First-principles data

Cu8Sc3Zr in P3m1, trigonal was studied in r²SCAN, where its absorption cross section per unit volume of a small sphere in water from 400 to 700 nm equals 20 μm²/μm³ and its absorption cross section per unit volume of a small sphere in water from 700 to 1350 nm equals 4.6 μm²/μm³.

Within r²SCAN, Ca3PtSn5 in P-62m is found to have an absorption cross section per unit volume of a small sphere in water from 400 to 700 nm of 15 μm²/μm³ and an absorption cross section per unit volume of a small sphere in water from 700 to 1350 nm of 5.1 μm²/μm³.

TaPd15Sn4 in P4/mmm was studied in r²SCAN, where its absorption cross section per unit volume of a small sphere in water from 400 to 700 nm equals 13 μm²/μm³ and its absorption cross section per unit volume of a small sphere in water from 700 to 1350 nm equals 2.5 μm²/μm³.

AlSrZn2 in Pnma, orthorhombic was studied in r²SCAN, where its absorption cross section per unit volume of a small sphere in water from 400 to 700 nm equals 15 μm²/μm³ and its absorption cross section per unit volume of a small sphere in water from 700 to 1350 nm equals 6.4 μm²/μm³.

In5Ni2Zr4 in P2/m, monoclinic was studied in r²SCAN, where its absorption cross section per unit volume of a small sphere in water from 400 to 700 nm equals 13 μm²/μm³ and its absorption cross section per unit volume of a small sphere in water from 700 to 1350 nm equals 4.4 μm²/μm³.

Au3SrZn in I4mm, tetragonal was studied in r²SCAN, where its absorption cross section per unit volume of a small sphere in water from 400 to 700 nm equals 27 μm²/μm³ and its absorption cross section per unit volume of a small sphere in water from 700 to 1350 nm equals 4.7 μm²/μm³.

Within r²SCAN, Al2CRhTa3 in Fd-3m, cubic is found to have an absorption cross section per unit volume of a small sphere in water from 400 to 700 nm of 14 μm²/μm³ and an absorption cross section per unit volume of a small sphere in water from 700 to 1350 nm of 4.8 μm²/μm³.

Ge2RhSn3Y3 in P-62m, hexagonal was studied in r²SCAN, where its absorption cross section per unit volume of a small sphere in water from 400 to 700 nm equals 13 μm²/μm³ and its absorption cross section per unit volume of a small sphere in water from 700 to 1350 nm equals 5.7 μm²/μm³.

ScTaRu in I4/mmm was studied in r²SCAN, where its absorption cross section per unit volume of a small sphere in water from 400 to 700 nm equals 9.8 μm²/μm³ and its absorption cross section per unit volume of a small sphere in water from 700 to 1350 nm equals 3.6 μm²/μm³.

Within r2SCAN+rVV10, IrTeY2 in R3m, rhombohedral is found to have an absorption cross section per unit volume of a small sphere in water from 400 to 700 nm of 11 μm²/μm³ and an absorption cross section per unit volume of a small sphere in water from 700 to 1350 nm of 5.1 μm²/μm³.

In2LaSc in Fm-3m, cubic was studied in r²SCAN, where its absorption cross section per unit volume of a small sphere in water from 400 to 700 nm equals 16 μm²/μm³ and its absorption cross section per unit volume of a small sphere in water from 700 to 1350 nm equals 4.1 μm²/μm³.

Ba2IrPdAl4 in Amm2 was studied in r²SCAN, where its absorption cross section per unit volume of a small sphere in water from 400 to 700 nm equals 27 μm²/μm³ and its absorption cross section per unit volume of a small sphere in water from 700 to 1350 nm equals 7.4 μm²/μm³.

Within r²SCAN, HfTiRh2 in Cmcm is found to have an absorption cross section per unit volume of a small sphere in water from 400 to 700 nm of 14 μm²/μm³ and an absorption cross section per unit volume of a small sphere in water from 700 to 1350 nm of 5.5 μm²/μm³.

Within r²SCAN, BaGa2Pt5 in Immm, orthorhombic is found to have an absorption cross section per unit volume of a small sphere in water from 400 to 700 nm of 13 μm²/μm³ and an absorption cross section per unit volume of a small sphere in water from 700 to 1350 nm of 4.4 μm²/μm³.

Within r²SCAN, Al2Ni9Sn in P4/mmm, tetragonal is found to have an absorption cross section per unit volume of a small sphere in water from 400 to 700 nm of 19 μm²/μm³ and an absorption cross section per unit volume of a small sphere in water from 700 to 1350 nm of 2.9 μm²/μm³.

Within r²SCAN, TiSnS2 in P63/mmc is found to have an absorption cross section per unit volume of a small sphere in water from 400 to 700 nm of 24 μm²/μm³ and an absorption cross section per unit volume of a small sphere in water from 700 to 1350 nm of 6.7 μm²/μm³.